Computed values

- MnCu3Fe6Al6 in C2: GGA-PBEsol average bond length from Mn to its 14 closest atoms 2.627 angstrom, average bond length from Cu to its 14 closest atoms 2.633 angstrom
- MnFePd4Al8 in P2/m: r²SCAN average bond length from Mn to its 14 closest atoms 2.775 angstrom, average bond length from Fe to its 14 closest atoms 2.739 angstrom